DFT results

Formula	Symmetry	Case	Method	Remark	Result
Al2GaAs3	R3	on the lattice of Al2GaP3	r2SCAN meta-GGA	without LO-TO splitting	maximum zone-center phonon frequency (no LO-TO splitting) 412 cm^-1
Mo₂TaSi₃	Amm2	-	rev-vdW-DF2	-	formation energy from the elements -0.11 eV atom⁻¹
Ca₂RhPt₃	R3̄m	-	HISS	-	computed VBM–CBM gap 0.00 eV
RbK₄CuSb₂	R3̄m	-	HSE06 hybrid DFT	-	cell parameter a 5.997 Å; cell parameter along the c axis 28.55 Å; ρ 3.075 g/cm³; avg. NN distance rNN 3.192 Å
InAl2P2Sb	Cm	-	HSE06 hybrid DFT	-	computed VBM–CBM gap 0.88 eV
GeSi₂	Imma	+0.5% axial strain in the [010] direction	GFN1-xTB (tight binding)	-	E(ε) − E(0) 0.200 meV per atom; σ (uniaxial, tension positive) 0.568 GPa
SrLaO₄	Cm	(100) plane strained biaxially by +2.25%	PET-OMat-S (machine-learned potential)	-	mean atomic volume 17.1 Å³/atom
Li₂MgPbSe₄	I4̄	-	r2SCAN+rVV10	-	mean atomic volume 26.1 Å³/atom